Calculated properties

Li2AgInCl6 (R3), Pb(In), 1/4 substitution / HSE06 / substitution energy: 1.79 eV
Ti2Ni3Cu (P-3m1), (11-20) surface, 4.1 Å film / r2SCAN / work function: 4.26 eV
BiSbSeTe2, Br(Te) (next to 3 Bi) in a sheet, Br doping level: 25% / r²SCAN+rVV10 (remark: doubtful) / work function: 4.08 eV
Sr2Pt2Sn (C2/c), (100) facet, slab thickness = 9.8 Å / mBEEF (remark: doubtful) / density of states within about 0.2 eV of the Fermi level: 0.352 states/eV per atom